Calculated properties

## trigonal NiZn₂Li₃Na₃O₆ [P31m]
r²SCAN+rVV10 results
theoretical band gap: 0.00 eV

## KScTi2O6 [C2/c], (001) surface, 11.7 Å film
DFT-HSE06 results
theoretical band gap: 5.07 eV

## orthorhombic Al₃La₃Si [Imm2], (010) slab, film 6.6 angstroms in thickness
DFT-HSE06 results
theoretical band gap: 0.00 eV

## TaMo3SeS5Te2 [Cm]
r²SCAN+D3(BJ) results
theoretical band gap: 0.00 eV

## Sc2In2GaN5 [C2/m], (110) surface, 12.1 Å film
r²SCAN+rVV10 results
theoretical band gap: 0.96 eV

## tetragonal VZrGe [I4/mmm], (001) slab, film 21.6 angstroms in thickness
DFT-PBEsol results
theoretical band gap: 0.00 eV

## tetragonal Cu₄YP₂ [P4₂/mnm], (001) slab, film 9.4 angstroms in thickness
DFT-HSE06 results
theoretical band gap: 0.00 eV

## monoclinic La₄SiGeBr₄ [P2/m]
r²SCAN+D3(BJ) results
theoretical band gap: 0.58 eV

## monoclinic MoYN₃ [P2₁/m], (010) slab, film 5.4 angstroms in thickness
HISS results
theoretical band gap: 2.62 eV

## monoclinic Al₈Ir₂Ge [C2/m], (010) slab, film 21.4 angstroms in thickness
r²SCAN+SOC results
theoretical band gap: 0.00 eV

## triclinic Ni₄Cu₂Pt [P-1]
DFT-HSE06 results
theoretical band gap: 0.00 eV

## cubic ReSeTe [F-43m]
DFT-HSE06 results
theoretical band gap: 0.60 eV

## triclinic MgCdO₂ [P1]
HSEsol results
theoretical band gap: 2.33 eV

## MoW, slab model of the (100) surface, thickness of about 8 Å, with substitution of the outermost Mo by Nb
TASK results
theoretical band gap: 0.00 eV

## tetragonal AlAg₂Pd₂ [I4/mmm], (110) slab, film 8.2 angstroms in thickness
HSEsol results
theoretical band gap: 0.00 eV

## tetragonal CaSrO₂ [I4₁/amd]
PBE0 results
theoretical band gap: 5.73 eV

## Yb6O6Se2S [P-31m]
DFT-HSE06 results
remark: doubtful: two programs disagree under PBEsol; 4f levels left out
theoretical band gap: 3.32 eV

## tetragonal PtNiCo₈Pd₂Cu₄ [I4/mmm]
DFT-HSE06 results
theoretical band gap: 0.00 eV

## tetragonal ScYSb [P4/nmm], (100) slab, film 10.7 angstroms in thickness
DFT (LDA) results
theoretical band gap: 0.00 eV

## tetragonal dinickel silicide [P4/nmm], (100) slab, film 15.3 angstroms in thickness
DFT-HSE06 results
theoretical band gap: 0.00 eV
experiment: bulk Ni2Si (Pnma): band gap = 0 eV (metallic, no gap)

## tetragonal Zn₄Cu₅Ag [P4/mmm], (110) slab, film 6.2 angstroms in thickness
r²SCAN+rVV10 results
theoretical band gap: 0.00 eV

## Mo2CoB2 [Immm]
DFT-HSE06 results
theoretical band gap: 0.00 eV

## rhombohedral W₄Ti₃ [R-3m], (0001) slab, film 6.3 angstroms in thickness
DFT-HSE06 results
theoretical band gap: 0.00 eV

## tetragonal Zn₄Pt₂La [P4₂/mnm], (001) slab, film 10.5 angstroms in thickness
r²SCAN+SOC results
theoretical band gap: 0.00 eV

## orthorhombic Pt₂Nb [Immm]
DFT-HSE06 results
theoretical band gap: 0.00 eV

## Y3IrNi2Al3 [P-62m], (10-10) surface, 18.1 Å film
r²SCAN-L results
theoretical band gap: 0.00 eV

## monoclinic CuHf₂Ge₂ [C2/m], (010) slab, film 7.6 angstroms in thickness
DFT-PBEsol results
theoretical band gap: 0.00 eV

## HfZr2Rh2NiAl3 [Amm2], (010) surface, 18.2 Å film
DFT-HSE06 results
theoretical band gap: 0.00 eV

## rhombohedral AlPtLa₂ [R3m], (11-20) slab, film 9.1 angstroms in thickness
DFT-PBEsol results
theoretical band gap: 0.00 eV

## tetragonal Ag₅Au₃ [I-4m2]
DFT-r2SCAN results
theoretical band gap: 0.00 eV

## Sn₂CuAuPd, slab model of the (11-20) surface, ≈9-Å-thick layer, indices in the ordered crystal's lattice basis
DFT-HSE06 results
theoretical band gap: 0.00 eV

## MnGa2O4 [C2/m], (110) surface, 5.7 Å film
DFT-HSE06 results
remark: not the ground state
theoretical band gap: 2.40 eV